{"formula": "β-Si3N4", "sg": "P63/m", "case": "interstitial Ta, net spin 1 μB at charge 0 and 0 μB at charge -1, in a metastable form at charge -1", "xc": "DD-r²SCAN", "remark": "one charge is never the lowest (negative U); such values missed their lab check", "emission FWHM at 0 K for hole capture in charge state -1 [eV]": 0.51}
{"formula": "beta-Ga2O3", "sg": "C2/m", "case": "Hg on Ga's site, charge +1, spin 1, on the Ga site with 6 O at a mean 2.00 Å, about Cs symmetry, nucleus: Ga with 4 O at 1.82 to 1.86 Å, 3.39 Å from the atom with the most spin, mean of 2 alike", "xc": "DD-PBE0 on HSE06 geometries", "e²qQ/h for ⁶⁹Ga [MHz]": 15.4, "Voronoi atomic spin population ρ [electrons]": 0.000}
{"formula": "the reaction SiH2Br2* → SiH2Br* + Br* on Si/Ti-terminated C54-TiSi2(131) (axes a < b < c)", "xc": "harmonic transition-state theory on r²SCAN+rVV10//rev-vdW-DF2", "remark": "the same calculation in rev-vdW-DF2 missed its lab check on barriers; it probably has a faster way to split", "log10 of the site-normalized backward rate constant in s⁻¹ at unit coverages, 300 °C": 1.9, "log₁₀ of the surface reaction probability per collision from the gas phase at 300 °C": 0.0}
{"formula": "reaction Zr(N(CH3)2)3* → Zr(N(CH3)2)2* + N(CH3)2* on Al-terminated D023-ZrAl3(110)", "xc": "r²SCAN+rVV10//rev-vdW-DF2", "remark": "this method puts whole depositions too far uphill", "reaction energy for separately adsorbed reactants and products [eV]": -0.56}
{"formula": "corundum (Al2O3)", "case": "F_O-C_Al pair, charge +1, spin 1/2, about C1 symmetry, nucleus: Al with 5 O at 1.83 to 2.13 Å and 1 F at 1.85 Å, 3.17 Å from the atom with the most spin", "xc": "DD-PBE0 on HSE06 geometries", "remark": "the isotropic part lacks core polarization", "²⁷Al isotropic hyperfine coupling constant [MHz]": 16.6, "axial part b of the aluminum-27 hyperfine interaction (A∥ = A_iso + 2b) [MHz]": 1.50}
{"formula": "OH-terminated bixbyite In2O3(111) with a bridging OH density of 3.4 nm⁻²", "case": "F atom (in F5Mo; bonded to Mo, and to In of the surface) of reacted MoF6 (split into F5MoO (with O from the slab, on In) and F (on In)), coverage 0.56 per nm²", "xc": "HSE06 ΔSCF on r²SCAN+rVV10 geometries", "remark": "not checked against measurements; other products may be lower", "F 1s binding energy shift relative to F bonded to Mo in gas-phase MoF6 [eV]": -3.97}
{"formula": "perovskite SrTiO3 with 4 Ca for Sr in 8 formula units", "case": "one quasi-random cell, (111) film at -2% biaxial strain, space group P1", "xc": "r²SCAN+rVV10", "remark": "not checked against measurements", "calculated band gap E_g [eV]": 2.57}
{"formula": "HfZrO4", "sg": "Pc", "case": "La on Hf's site next to Mg on Hf's site, polar orthorhombic phase, Hf and Zr in alternate (001) planes, charge 0, spin 1/2, about C1 symmetry, nucleus: O with 2 Zr at 2.09 to 2.10 Å, 1 O at 2.15 Å and 1 Hf at 2.58 Å, with the most spin", "xc": "r²SCAN on HSE06 geometries", "remark": "a lower, rearranged state exists; in a test radical the isotropic part was over 25% off the all-electron value", "isotropic ¹⁷O HFCC [MHz]": -78.5, "axial component of the ¹⁷O hyperfine tensor, (A∥ − A_iso)/2 [MHz]": -90.7}
{"formula": "the fourth intermediate in the aqueous cleavage of the Si-O bond of Si(OH)F2-OSiH3 (a cluster model of SiO2) by F⁻", "case": "4 further explicit waters, etchant at 1 mol/L, associative path; at this point: adduct", "xc": "B3LYP-D4/C-PCM", "interatomic distance r(Si-O) for the bond to the departing group [Å]": 2.024}
{"formula": "single Y atom on free-standing ML 1H-MoSe2 with a pair of nearest-neighbour vacant Se columns", "xc": "HSE06+rVV10 on r²SCAN+rVV10 geometries", "remark": "not checked against measurements; a trap on the path costs more to leave; the highest hop lies on one face, not in the crossing; leaving the opening costs more", "penetration barrier through the sheet from the landing site [eV]": 0.73}
{"formula": "InP (indium phosphide)", "case": "O_P-N_P pair, charge 0, spin 1/2, about Cs symmetry, nucleus: P with 4 In at 2.56 Å, 6.55 Å from the atom with the most spin, mean of 2 alike", "xc": "r²SCAN on HSE06 geometries", "Voronoi atomic spin population ρ [electrons]": 0.013}
{"formula": "(10-10) surface of GaN, capped with one NH2 per top-layer Ga and one H per top-layer N, in which 1.0 NH2 per nm² have been replaced by Cl", "case": "0.99 nm² cell", "xc": "r²SCAN+rVV10", "remark": "from a provisional projection", "ICOHP(Cl-Ga), mean for added Cl bonded to 1 Ga [eV]": -6.15, "average covalent bond order ICOBI between Cl and Ga for newly added Cl bonded to 1 Ga": 0.76}
{"formula": "non-crystalline In-Ga oxide of metal composition In:Ga = 1:5", "case": "Ga atom (with a share of the trapped electrons; neighbours O at 1.89, 1.91 and 1.94 Å; nearest metal Ga at 2.41 Å; 4.45 Å from the defect) at interstitial H (charge -1; as a hydroxyl; nearest metals Ga at 2.3 Å, Ga at 2.5 Å, Ga at 2.6 Å, Ga at 2.7 Å and Ga at 2.7 Å)", "xc": "r2SCAN", "remark": "not checked against measurements; a learned potential made the glass; metals trap two of the electrons, and in HSE06 such forms are almost never as stable as charge +1; includes a lasting rearrangement of the glass; without the cell's charged background, about 0.2 eV higher per unit of positive charge; with the core hole its sign may differ", "initial-state Ga 1s core-level binding energy shift relative to the Ga average in the defect-free film [eV]": -0.28, "ΔE_B(Ga 1s, initial state) with respect to the same site in the defect-free cell [eV]": -0.44}
{"formula": "TiC (titanium carbide)", "sg": "Fm-3m, No. 225", "case": "titanium vacancy (V_Ti) diffusion, self-diffusion", "xc": "r2SCAN", "relaxation volume in the lowest-energy state [Å^3]": -1.0, "transition-state relaxation volume [Å^3]": 4.2}
{"formula": "MgO", "sg": "Fm-3m", "case": "Ti on Mg's site next to a vacancy of O, in its lowest form at each charge", "xc": "DD-r²SCAN", "remark": "the supercell may bias an open shell's anisotropy; not checked against measurements", "minimum dE_f/dε over defect orientations for biaxial tensile strain in the (001) plane, q = -1, E_F at the VBM [meV/%]": -195, "maximum dE_f/dε over defect orientations for biaxial tensile strain in the (001) plane, q = -1, E_F at the VBM [meV/%]": -98, "strain sensitivity of the defect formation energy under [110] uniaxial tensile stress, signed minimum over orientations (q = -1, Fermi level at VBM) [meV/%]": -91, "max ∂E_form/∂ε for [110] uniaxial stress, tension positive, maximum taken over orientations, charge state q = -1, ε_F = VBM [meV/%]": -46}
{"formula": "boron-doped amorphous silica (4 B per 15 Si, Si30B8O72 supercell)", "case": "reaction B-O + HCl → B-Cl + H-O of one molecule with one B-O bond, at one 1.37 Å bond picked for a low product, with the attacked B bonded to 3 O, and the leaving O to 2 B at an angle of 130° to the bond", "xc": "PBE0-D3(BJ) on r²SCAN+rVV10 geometries", "remark": "the same calculation in r2SCAN+rVV10 missed its lab check on reaction energies; the glass is a bond-switching model", "energy change on reaction, starting from the free gas and the gas-free glass (negative when favoured) [eV]": -0.43}
{"formula": "rearranged configuration of clean monoclinic ZrO2(001) after Cl-for-O substitution (2.8 O nm⁻², 2 Cl per O)", "case": "reaction O(surface) + 2 HCl(g) → 2 Cl(surface) + H2O(g), 1.07 nm² cell", "xc": "RPBE//r²SCAN+rVV10", "remark": "not checked against measurements; a rebuilt layer, which a real surface needn't reach", "avg. reaction energy, zero to current coverage [eV]": -1.05, "mean ΔE_rxn from 0.9 nm⁻² up to this coverage [eV]": -0.57}
{"formula": "gas-phase ligand-exchange reaction RhCl3 + Ga(CH3)3 → Rh(CH3)Cl2 + Ga(CH3)2Cl", "xc": "ωB97X-D3(BJ)", "remark": "a ground state's spin is unsure", "R_Rh–Cl (reacting bond in reactant 1) [Å]": 2.16, "Mayer bond order of the reacting Rh-Cl bond in the first reactant": 1.09, "Hirshfeld charge q_Rh in reactant 1 [e]": 0.47}
{"formula": "the gas-phase protolysis MoO2F2 + H2O2 → MoO2(OOH)F + HF", "xc": "transition-state theory with Eckart tunneling on PBE0-D3(BJ)//ωB97X-D3(BJ)", "remark": "the same calculation in ωB97M-V missed its lab check on rates", "log₁₀ of the second-order rate constant (cm³ molecule⁻¹ s⁻¹) in the infinite-pressure limit at 100 °C": -18.6, "log₁₀ of the second-order rate constant (cm³ molecule⁻¹ s⁻¹) in the infinite-pressure limit at 200 °C": -17.8, "log₁₀ of the second-order rate constant (cm³ molecule⁻¹ s⁻¹) in the infinite-pressure limit at 300 °C": -17.2, "log₁₀ of the second-order rate constant (cm³ molecule⁻¹ s⁻¹) in the infinite-pressure limit at 400 °C": -16.7}
{"formula": "IrO2 (iridium oxide)", "sg": "P4_2/mnm, No. 136", "case": "magnesium diffusion via vacancies, on Ir's site, paired with a vacancy of Ir", "xc": "r2SCAN", "remark": "this method missed its lab check; a structure wasn't relaxed in its final electronic state", "extrinsic diffusion activation energy (fixed vacancy concentration) [eV]": 5.05}
{"formula": "silver interstitial in amorphous Ru46W28N26", "case": "relaxed from the largest voids, mean over sites", "xc": "PBEsol on r²SCAN geometries", "remark": "not checked against measurements; a learned potential made the glass; the glass settled further at some sites", "E_sol (ref. bulk Ag) [eV]": 1.04}
{"formula": "lone H ad-atom directly on InAs(110), with no layer in between", "xc": "transition-state theory on rev-vdW-DF2 with r²SCAN+rVV10's prefactor", "remark": "the same calculation in r2SCAN+rVV10 missed its lab check on barriers", "k_hop per path along the easiest direction (T = 25 °C) [s⁻¹]": 0.046, "k_hop per path along the easiest direction (T = 100 °C) [s⁻¹]": 38, "k_hop per path along the easiest direction (T = 250 °C) [s⁻¹]": 85000, "k_hop per path along the easiest direction (T = 400 °C) [s⁻¹]": 6.3e+06}
{"formula": "WS2 6-layer with stacking sequence AbA/BcB/AbA/CaC/BcB/CaC", "case": "sites lettered from the bottom, anions in capitals", "xc": "rev-vdW-DF2", "remark": "not checked against measurements; this method probably binds layers somewhat too strongly", "binding energy per pair of adjacent layers [meV/Å²]": 22.58}
{"formula": "a Ge dangling bond (backed by two Ge and one Si) near the interface of SiO2 on relaxed Si0.25Ge0.75(001)", "case": "0.5 Å into the Si0.25Ge0.75 from interface 2, total charge 0, reaction: Ge-H + H2O → Ge-OH + H2", "xc": "r²SCAN+rVV10", "remark": "one path at one site in one model; the products have a lower arrangement; not checked against measurements", "back-reaction barrier, E_b,rev [eV]": 1.03, "energy difference between final and initial states, E_f − E_i [eV]": 1.04}